Compound; Space group; Method; Volume per atom [Å3/atom]
SrCaMgAs2; Cmc21; r2SCAN; 26.7